Calculated properties

GeSbF5 in P1 / HSE (remark: doubtful: it includes the strain energy of another functional's geometry) / formation energy from the elements: -2.2 eV per atom
Sc2CrAg in P4/mmm, #123 / RPA@PBEsol (remark: doubtful: it includes the strain energy of another functional's geometry) / formation energy from the elements: 0.0 eV per atom
Mn2Co3Si in P6_3/mmc, #194 / MACE-MPA-0 (machine-learned potential) / formation energy from the elements: -0.2 eV per atom
Ni2PtAl3 in Cmmm / HSE / formation energy from the elements: -0.8 eV per atom